Relaxed structures from a DFT study of P on As's site at the perfect screw dislocation in GaAs (F-43m)

They can include metastable forms and reference structures, such as a clean host or a free molecule. Learned potentials proposed many of the starting structures, and made any amorphous part.

The defect in the dipole's cell (As287Ga288P), relaxed in r2SCAN:
576
Lattice="21.2493 -19.6576 2.0034 20.655 19.6576 -2.0062 0 0 16.0337" pbc="T T T"
Ga 30.106 10.232 -0.974
As 27.776 9.464 -0.757
Ga 13.839 6.89 -0.675
As 13.843 9.344 -0.743
As 25.466 6.182 -0.564
Ga 16.156 10.178 -0.595
Ga 23.124 10.261 -0.567
As 16.154 12.634 -0.558
Ga 25.43 13.557 -0.593
As 18.511 6.124 -0.503
Ga 20.821 6.965 -0.487
As 20.81 9.421 -0.528
As 23.114 12.718 -0.506
Ga 18.463 13.475 -0.471
Ga 18.541 3.672 -0.359
As 18.439 15.929 -0.323
Ga 20.738 16.784 -0.294
Ga 40.729 0.402 0.027
As 20.66 19.233 -0.029
Ga 5.788 0.483 0.112
Ga 30.055 0.511 0.248
As 25.7 -3.656 0.387
Ga 14.122 -2.954 0.381
As 5.687 2.923 0.385
Ga 35.97 3.595 0.427
Ga 28.013 -2.809 0.472
As 33.66 2.713 0.592
Ga 8.003 3.697 0.62
As 11.853 -3.882 0.692
As 8.009 6.163 0.734
As 30.403 -6.942 0.84
Ga 11.811 -6.298 0.772
Ga 31.286 6.953 0.902
As 10.334 9.403 0.984
As 31.291 9.411 0.98
As 9.46 -6.97 1.118
Ga 10.329 6.942 1.063
Ga 32.707 -6.132 1.197
As 28.944 6.241 1.209
Ga 12.664 10.18 1.21
As 32.692 -3.643 1.29
As 12.727 2.785 1.331
Ga 28.956 3.816 1.279
Ga 26.616 10.278 1.291
As 15.017 6.093 1.376
Ga 24.303 6.998 1.448
As 17.324 9.379 1.428
As 24.296 9.454 1.42
As 26.616 12.74 1.363
Ga 14.979 13.451 1.431
Ga 7.04 -2.767 1.528
Ga 15.031 3.635 1.522
As 21.991 6.156 1.525
Ga 17.332 6.923 1.477
Ga 19.637 10.218 1.477
As 19.624 12.673 1.529
Ga 21.934 13.515 1.524
As 4.739 -3.64 1.585
Ga 35.028 -2.922 1.587
As 26.664 2.905 1.574
As 10.711 -0.568 1.659
As 19.712 2.851 1.682
Ga 22.014 3.7 1.666
As 21.898 15.967 1.682
As 34.869 -0.479 1.891
Ga 12.945 0.37 1.918
Ga 26.623 0.438 1.891
As 17.505 -0.452 2.024
As 24.352 -0.395 1.978
Ga 2.282 0.439 2.005
Ga 19.798 0.404 1.971
Ga 37.202 0.374 2
As 6.956 -0.332 2.096
As 20.006 -16.806 2.292
Ga 22.309 -15.952 2.307
As 22.197 -3.691 2.287
Ga 17.571 -2.903 2.275
Ga 24.499 -2.836 2.325
As 22.283 -13.499 2.444
As 19.921 -6.989 2.441
Ga 22.232 -6.144 2.445
As 15.27 -3.752 2.403
As 37.163 2.814 2.385
Ga 4.533 3.731 2.407
Ga 17.62 -12.749 2.49
Ga 24.594 -12.661 2.518
As 17.617 -10.289 2.542
As 24.592 -10.203 2.547
Ga 19.931 -9.446 2.491
Ga 15.28 -6.205 2.538
As 15.303 -13.594 2.588
As 26.91 -6.904 2.607
As 29.269 -3.628 2.612
Ga 10.611 -2.914 2.612
Ga 26.906 -9.36 2.68
As 9.175 3.014 2.722
Ga 32.473 3.629 2.733
Ga 12.965 -9.478 2.758
As 12.969 -7.028 2.772
Ga 29.241 -6.096 2.787
As 32.476 6.096 2.831
Ga 30.046 0.589 2.874
Ga 30.112 10.246 3.037
Ga 9.075 0.608 3.067
As 11.522 6.11 3.137
As 33.915 -7.024 3.197
Ga 8.289 -6.101 3.187
As 30.128 2.994 3.238
Ga 11.524 3.642 3.23
Ga 13.84 6.921 3.337
Ga 27.785 7.002 3.27
As 13.829 9.384 3.268
As 27.785 9.459 3.267
As 8.314 -3.63 3.361
Ga 31.566 -2.911 3.365
As 25.468 6.186 3.445
Ga 16.151 10.192 3.413
Ga 23.121 10.253 3.441
Ga 25.426 13.548 3.408
As 18.504 6.113 3.504
Ga 20.816 6.957 3.519
As 20.808 9.413 3.479
As 16.141 12.648 3.45
As 23.113 12.708 3.5
Ga 18.453 13.485 3.539
As 36.218 -3.752 3.571
Ga 3.543 -2.834 3.649
As 16.218 2.812 3.586
Ga 18.529 3.657 3.65
Ga 25.491 3.732 3.562
Ga 38.519 -2.904 3.698
As 23.188 2.888 3.687
As 18.422 15.941 3.689
Ga 20.724 16.792 3.72
As 38.446 -0.453 3.944
As 27.923 -0.334 3.872
As 3.384 -0.394 3.992
As 20.967 -0.422 3.997
Ga 16.265 0.373 3.967
Ga 23.247 0.439 3.966
Ga 40.741 0.402 4
As 20.629 19.24 3.995
As 13.937 -0.482 4.069
Ga 5.652 0.44 4.077
Ga 33.897 0.366 4.054
As 23.479 -16.771 4.287
Ga 18.821 -16 4.327
As 18.738 -3.726 4.293
Ga 21.039 -2.872 4.263
As 31.665 -0.57 4.317
Ga 18.761 -6.18 4.44
As 25.692 -3.639 4.391
Ga 14.078 -2.927 4.388
Ga 27.994 -2.768 4.446
As 5.708 2.908 4.395
As 18.798 -13.543 4.473
As 25.761 -13.473 4.528
Ga 21.111 -12.698 4.457
As 21.103 -10.241 4.498
Ga 23.418 -9.399 4.534
As 16.453 -7.022 4.527
As 23.41 -6.941 4.475
Ga 35.98 3.632 4.454
Ga 14.143 -12.766 4.639
Ga 16.456 -9.477 4.563
Ga 25.725 -6.098 4.565
As 33.677 2.783 4.638
Ga 28.074 -12.653 4.7
As 14.145 -10.313 4.71
As 28.075 -10.201 4.707
As 11.744 -3.663 4.678
Ga 7.996 3.834 4.681
Ga 11.759 -6.148 4.772
As 7.987 6.256 4.758
Ga 30.401 -9.422 4.937
As 30.41 -6.968 4.855
Ga 31.283 6.935 4.902
As 10.338 9.414 4.995
As 31.288 9.397 4.982
As 9.451 -6.947 5.135
Ga 10.333 6.956 5.071
Ga 32.762 -6.297 5.202
As 28.965 6.152 5.233
As 32.804 -3.883 5.284
Ga 28.961 3.684 5.345
Ga 12.664 10.186 5.256
Ga 26.605 10.285 5.296
As 12.72 2.736 5.369
As 15.011 6.076 5.38
As 17.322 9.376 5.43
As 24.292 9.448 5.429
As 26.6 12.738 5.374
Ga 7.06 -2.811 5.501
Ga 15.028 3.611 5.537
As 21.986 6.156 5.532
Ga 17.327 6.917 5.484
Ga 24.298 6.991 5.457
Ga 19.637 10.217 5.482
As 19.628 12.674 5.531
Ga 14.979 13.447 5.456
Ga 21.941 13.519 5.528
As 4.745 -3.656 5.585
Ga 35.072 -2.955 5.593
As 26.643 2.921 5.585
Ga 9.039 0.555 5.674
As 19.711 2.851 5.685
Ga 22.014 3.703 5.668
As 21.91 15.975 5.682
As 35.138 -0.506 5.934
Ga 19.783 0.402 5.945
Ga 26.753 0.483 5.858
As 17.5 -0.46 5.97
As 6.831 -0.39 6.026
As 24.446 -0.38 5.986
Ga 37.378 0.376 6.019
Ga 12.851 0.329 6.132
Ga 2.272 0.439 6.05
As 20.004 -16.808 6.294
Ga 22.307 -15.96 6.309
As 22.211 -3.681 6.304
Ga 17.561 -2.908 6.268
Ga 24.515 -2.822 6.342
As 22.285 -13.505 6.45
As 15.262 -3.761 6.383
As 37.194 2.812 6.386
Ga 4.529 3.73 6.389
Ga 17.628 -12.734 6.502
Ga 24.596 -12.663 6.526
Ga 19.936 -9.437 6.503
As 19.928 -6.981 6.455
Ga 15.277 -6.215 6.533
Ga 22.24 -6.137 6.457
As 15.315 -13.568 6.61
As 17.623 -10.277 6.555
As 24.588 -10.208 6.554
As 26.899 -6.928 6.608
As 29.223 -3.652 6.591
Ga 12.96 -9.484 6.731
Ga 26.906 -9.386 6.682
As 12.959 -7.029 6.719
As 9.17 2.869 6.654
Ga 29.219 -6.109 6.783
Ga 10.609 -3.015 6.825
Ga 32.433 3.641 6.781
As 32.46 6.106 6.848
As 31.649 -0.593 6.91
Ga 30.107 10.231 7.042
As 10.696 -0.59 7.083
As 11.507 6.103 7.14
Ga 8.268 -6.108 7.208
Ga 31.561 -3.017 7.17
Ga 11.479 3.64 7.206
Ga 27.775 7.014 7.245
As 33.91 -7.018 7.275
As 30.126 2.864 7.335
Ga 13.838 6.891 7.343
As 13.842 9.345 7.275
As 27.777 9.461 7.258
As 8.271 -3.651 7.402
Ga 16.156 10.178 7.422
Ga 23.125 10.26 7.449
Ga 25.43 13.557 7.423
As 18.511 6.124 7.513
As 25.467 6.18 7.452
Ga 20.822 6.965 7.529
As 20.811 9.42 7.488
As 16.153 12.633 7.459
As 23.114 12.717 7.51
Ga 18.462 13.476 7.546
As 36.211 -3.757 7.61
Ga 3.559 -2.826 7.65
As 16.242 2.818 7.601
Ga 25.483 3.726 7.599
Ga 38.51 -2.907 7.724
As 23.177 2.888 7.693
Ga 18.541 3.672 7.656
As 18.438 15.93 7.694
Ga 20.737 16.784 7.723
Ga 33.801 0.327 7.858
Ga 23.231 0.438 7.939
As 38.443 -0.46 8.024
As 3.482 -0.382 8.004
As 20.935 -0.419 7.99
As 27.792 -0.387 7.969
Ga 16.429 0.381 7.97
Ga 40.726 0.402 8.045
As 20.657 19.233 7.989
As 14.188 -0.504 8.056
Ga 5.786 0.483 8.129
As 23.471 -16.768 8.299
Ga 18.836 -15.989 8.336
As 18.723 -3.72 8.298
Ga 21.024 -2.867 8.266
Ga 30.003 0.55 8.333
Ga 18.752 -6.175 8.447
As 25.701 -3.655 8.405
Ga 14.123 -2.955 8.398
As 5.687 2.923 8.402
Ga 35.98 3.609 8.445
As 18.808 -13.537 8.48
As 25.763 -13.472 8.54
Ga 21.117 -12.696 8.463
As 21.107 -10.241 8.505
Ga 23.42 -9.401 8.544
As 16.44 -7.014 8.537
As 23.411 -6.947 8.485
Ga 28.015 -2.808 8.492
Ga 16.446 -9.471 8.573
Ga 25.726 -6.109 8.573
As 33.673 2.734 8.616
Ga 8.003 3.697 8.637
Ga 14.131 -12.747 8.652
Ga 28.07 -12.631 8.744
As 14.125 -10.284 8.72
As 28.076 -10.181 8.732
As 11.853 -3.883 8.709
Ga 11.811 -6.298 8.788
As 8.008 6.163 8.751
Ga 30.408 -9.409 8.95
As 30.402 -6.944 8.858
Ga 31.287 6.954 8.919
As 10.335 9.403 9.002
As 31.291 9.412 8.997
As 9.46 -6.971 9.134
Ga 10.329 6.941 9.081
Ga 32.708 -6.141 9.224
As 28.941 6.252 9.231
Ga 12.664 10.178 9.231
As 32.69 -3.654 9.325
As 12.727 2.785 9.348
Ga 28.95 3.83 9.306
Ga 26.617 10.277 9.307
As 15.017 6.092 9.393
As 17.324 9.379 9.444
As 24.297 9.453 9.437
As 26.617 12.739 9.379
Ga 14.981 13.449 9.449
Ga 7.04 -2.768 9.544
Ga 15.031 3.634 9.538
As 21.992 6.155 9.541
Ga 17.332 6.923 9.493
Ga 24.303 6.997 9.464
Ga 19.637 10.217 9.493
As 19.625 12.672 9.544
Ga 21.935 13.514 9.54
As 4.739 -3.64 9.601
Ga 35.025 -2.926 9.606
As 26.662 2.908 9.594
As 10.712 -0.568 9.676
As 19.712 2.851 9.698
Ga 22.014 3.7 9.682
As 21.898 15.967 9.698
As 34.874 -0.482 9.931
Ga 12.946 0.369 9.934
Ga 26.605 0.441 9.914
As 17.505 -0.452 10.04
As 24.339 -0.396 9.999
Ga 2.28 0.439 10.022
Ga 19.798 0.404 9.986
Ga 37.205 0.374 10.028
As 6.956 -0.332 10.112
As 20.006 -16.806 10.308
Ga 22.309 -15.952 10.324
As 22.196 -3.691 10.304
Ga 17.571 -2.903 10.291
Ga 24.497 -2.836 10.342
As 15.27 -3.751 10.42
As 37.167 2.815 10.402
Ga 4.533 3.732 10.424
As 22.283 -13.498 10.461
Ga 17.625 -12.743 10.507
Ga 24.595 -12.66 10.534
Ga 19.933 -9.444 10.508
As 19.922 -6.988 10.459
Ga 22.232 -6.144 10.463
As 15.309 -13.584 10.606
As 17.619 -10.285 10.559
As 24.593 -10.202 10.564
As 26.911 -6.902 10.624
Ga 15.28 -6.205 10.555
As 29.268 -3.622 10.635
Ga 10.612 -2.914 10.628
Ga 26.906 -9.358 10.697
As 9.175 3.013 10.739
Ga 12.966 -9.476 10.775
As 12.969 -7.027 10.789
Ga 29.242 -6.093 10.805
Ga 32.477 3.636 10.755
As 32.477 6.102 10.85
Ga 30.028 0.602 10.955
Ga 9.075 0.608 11.084
Ga 30.111 10.248 11.054
As 33.916 -7.026 11.223
Ga 8.289 -6.101 11.203
Ga 11.524 3.642 11.247
As 11.522 6.109 11.154
As 30.128 3.011 11.265
Ga 27.781 7.008 11.291
As 13.831 9.381 11.286
As 27.784 9.464 11.285
As 8.314 -3.63 11.378
Ga 31.561 -2.907 11.402
Ga 13.841 6.919 11.354
Ga 16.152 10.19 11.43
Ga 25.427 13.548 11.424
As 18.504 6.113 11.521
As 25.467 6.188 11.464
Ga 20.816 6.957 11.536
As 20.808 9.413 11.495
Ga 23.122 10.253 11.457
As 16.144 12.646 11.467
As 23.113 12.708 11.516
As 36.221 -3.755 11.587
As 16.218 2.811 11.602
Ga 25.489 3.734 11.582
Ga 18.455 13.484 11.556
Ga 38.52 -2.905 11.716
Ga 3.544 -2.834 11.665
As 23.186 2.889 11.706
Ga 18.53 3.657 11.666
As 18.425 15.939 11.706
Ga 20.726 16.791 11.736
As 27.902 -0.334 11.896
As 38.446 -0.454 11.97
As 3.385 -0.394 12.008
As 20.962 -0.422 12.016
Ga 16.265 0.372 11.984
Ga 23.24 0.441 11.986
Ga 40.741 0.402 12.021
As 20.633 19.24 12.012
As 13.937 -0.482 12.086
Ga 5.652 0.44 12.093
Ga 33.889 0.369 12.089
As 23.479 -16.77 12.304
Ga 18.824 -15.999 12.344
As 18.737 -3.726 12.31
Ga 21.037 -2.871 12.28
As 25.69 -3.638 12.409
Ga 14.078 -2.926 12.405
As 31.655 -0.56 12.415
As 5.709 2.908 12.412
As 18.8 -13.542 12.49
As 25.761 -13.472 12.545
Ga 21.112 -12.697 12.474
As 21.105 -10.24 12.515
As 16.453 -7.021 12.545
As 23.411 -6.941 12.492
Ga 18.761 -6.179 12.457
Ga 27.991 -2.767 12.47
Ga 35.984 3.634 12.47
Ga 16.457 -9.476 12.58
Ga 23.419 -9.398 12.552
Ga 25.726 -6.096 12.583
Ga 14.145 -12.762 12.656
Ga 28.074 -12.652 12.717
As 14.145 -10.31 12.728
As 28.076 -10.199 12.724
As 11.744 -3.662 12.695
As 33.68 2.787 12.657
Ga 7.997 3.834 12.697
Ga 11.759 -6.147 12.789
As 7.987 6.256 12.774
As 30.411 -6.965 12.872
Ga 31.282 6.938 12.92
Ga 30.402 -9.421 12.955
As 10.338 9.414 13.012
As 31.288 9.399 12.999
Ga 10.333 6.956 13.088
As 9.451 -6.946 13.152
Ga 32.761 -6.292 13.226
As 32.803 -3.874 13.315
As 28.962 6.16 13.253
Ga 12.665 10.185 13.273
Ga 26.604 10.288 13.314
As 12.72 2.735 13.386
Ga 28.959 3.692 13.365
As 15.012 6.074 13.397
As 17.323 9.375 13.447
As 24.292 9.449 13.447
As 26.6 12.74 13.392
Ga 7.06 -2.81 13.518
As 21.986 6.157 13.55
Ga 17.328 6.916 13.501
Ga 24.297 6.993 13.475
Ga 19.638 10.216 13.499
As 19.63 12.674 13.548
Ga 14.981 13.447 13.472
Ga 21.942 13.519 13.544
As 4.746 -3.656 13.601
Ga 35.076 -2.959 13.608
As 26.643 2.923 13.604
Ga 15.028 3.609 13.554
Ga 9.04 0.555 13.69
As 19.71 2.851 13.703
Ga 22.013 3.704 13.686
As 21.911 15.975 13.699
Ga 26.745 0.483 13.883
As 17.499 -0.46 13.988
As 35.131 -0.513 13.957
As 6.831 -0.389 14.042
As 24.44 -0.379 14.006
Ga 19.781 0.402 13.964
Ga 37.372 0.377 14.043
Ga 12.851 0.329 14.149
Ga 2.274 0.439 14.067
As 20.005 -16.808 14.312
Ga 22.308 -15.959 14.327
As 22.209 -3.681 14.321
Ga 17.561 -2.908 14.286
As 15.262 -3.761 14.4
Ga 24.512 -2.822 14.359
As 37.193 2.811 14.403
Ga 4.529 3.73 14.406
As 22.286 -13.503 14.467
Ga 17.63 -12.733 14.519
Ga 24.598 -12.66 14.543
Ga 19.937 -9.437 14.52
As 19.928 -6.981 14.472
Ga 15.277 -6.214 14.55
Ga 22.24 -6.137 14.474
As 15.316 -13.566 14.627
As 17.623 -10.276 14.572
As 24.591 -10.205 14.571
As 26.906 -6.92 14.625
As 29.235 -3.635 14.607
Ga 12.96 -9.483 14.748
Ga 26.91 -9.38 14.699
As 12.959 -7.028 14.736
As 9.17 2.869 14.671
Ga 29.227 -6.097 14.8
Ga 10.609 -3.015 14.842
Ga 32.432 3.645 14.795
P 31.66 -0.596 14.904
As 32.46 6.108 14.864
As 10.696 -0.59 15.1
Ga 8.268 -6.108 15.225
Ga 31.566 -2.947 15.181
Ga 11.479 3.64 15.222
As 11.507 6.103 15.157
As 33.913 -7.02 15.291
As 30.133 2.849 15.339
Ga 27.773 7.017 15.265
As 8.271 -3.651 15.419
As 36.214 -3.759 15.626
As 16.242 2.818 15.619
Ga 25.482 3.727 15.616
Ga 38.512 -2.909 15.739
Ga 3.56 -2.826 15.667
As 23.176 2.889 15.71
Ga 33.745 0.297 15.852
As 38.448 -0.462 16.039
As 3.484 -0.382 16.021
As 20.935 -0.418 16.008
As 27.812 -0.388 15.976
Ga 16.428 0.381 15.988
Ga 23.23 0.438 15.96
As 14.187 -0.504 16.074
As 23.472 -16.767 16.317
As 18.722 -3.72 16.315
Ga 21.024 -2.867 16.284
Ga 18.836 -15.989 16.354
As 18.807 -13.538 16.497
Ga 21.117 -12.696 16.48
As 21.108 -10.241 16.522
As 23.412 -6.947 16.502
Ga 18.751 -6.175 16.464
As 25.764 -13.471 16.556
Ga 16.446 -9.472 16.59
Ga 23.42 -9.401 16.561
As 16.44 -7.015 16.554
Ga 25.726 -6.109 16.59
Ga 14.131 -12.748 16.669
As 14.125 -10.285 16.737
As 28.077 -10.18 16.749
Ga 28.071 -12.63 16.76
Ga 30.409 -9.408 16.965
